First-principles data

compound; space group; system; theory; remark; result
K2VBr6 (potassium vanadium bromide); Fm-3m, cubic; -; BEEF-vdW; -; net magnetic moment μ 0.11 μB per atom
Si3GeC6; Cm, monoclinic; -; MACE-MPA-0 (machine-learned potential); -; "G_VRH 116.5 GPa; Young's modulus (Voigt–Reuss–Hill average) 287.3 GPa; highest phonon frequency at q = 0 for the cell used in the calculation 823.8 cm⁻¹; formation energy referenced to the Cm phases of Si2C3 and Ge2C3 -34.16 meV per atom; Poisson's ratio (Hill) 0.233; theoretical Vickers hardness (H_v, empirical model) 17.59 GPa"
SrZn3; C2/m; (100) surface, 6.1 Å film; BEEF-vdW; doubtful: it includes the strain energy of another functional's geometry; E_surf 0.56 J/m²
MgNi5P2; Immm; -; vdW-DF3-opt1; -; density of states within about 0.4 eV of the Fermi energy 0.558 states/eV per atom
TaNbO5 (tantalum niobium oxide); P2_1/m, monoclinic; (010) surface plane, film thickness 5.7 Å; r²SCAN; -; IP 6.44 eV
MgGaAs; C2; (100) surface, 14.8 Å film; r²SCAN; -; E_surf 0.55 J/m²
CrPdAs (chromium palladium arsenide); P-62m, hexagonal; P substituting for As (next to 6 Cr and 3 Pd), 16.7% P doping; GGA-PBEsol; -; "density of states within about 0.4 eV of the Fermi energy 0.695 states/eV per atom; spin polarization near E_F 28.72 %; net μ_spin per cell 16.03 Bohr magnetons; largest local spin magnetic moment μ_spin 2.443 Bohr magnetons"
HgTe; F-43m; Sc substituting for Hg, 1 in 16; r²SCAN; -; "unit cell dimension a 6.591 Å; ⟨d⟩ from the doped site to its 4 NNs 2.819 Å; lattice volume change on a per-atom basis 0.720 %"